We ran PBE on Pt/Pd(111) at +2% strain and found that its min. ΔEex with the 2nd layer is -0.04 eV, its signed deviation of OH from the scaling relation is 0.36 eV, its overpotential for O₂ reduction is 0.763 V and its η_HER is 0.43 V.
We ran PBE on Pt/Ru(0001) under +2% strain at 250 °C and 10000 Pa and found that its min. ΔEex with the 2nd layer is 0.78 eV, its O + H barrier height is 0.68 eV, its ΔE‡(OH + H) is 0.30 eV and its log10 t_clean (t_clean in seconds) is -5.78.
When Pt/Rh(111) under +0.5% strain at 250 °C and 10000 Pa is calculated with PBE, the min. ΔEex with the 2nd layer is 0.29 eV, the O + H barrier height is 0.78 eV, the ΔE‡(OH + H) is 0.20 eV and the log10 t_clean (t_clean in seconds) is -4.86.